Calculated properties

Calculations on a free-standing (111) film of 6 cation layers cut from monoclinic (P21/c) HfO2 (bare, doped with 1 Ti for Hf per 49 Å² cell, dopants in the second cation layer) with r2SCAN+rVV10 (remark: not checked against measurements) yield a doping reaction energy (reactant: rutile TiO2, by-product: monoclinic HfO2) of 0.156 eV per Ti and a vacuum-level step change ΔΔE_vac (doped minus undoped, dopant side minus opposite side) of 0.13 eV.